Simulation summary

cubic TeO2 (Ia-3, cubic), carriers: electrons | HSE06 | smallest HSE06 direct gap between the first and second conduction bands near the band edge (up to 5 eV): 1.00 eV
NdInO3 perovskite | HSE06 (remark: without spin-orbit coupling) | smallest HSE06 direct gap between the first and second conduction bands near the band edge (up to 5 eV): 2.24 eV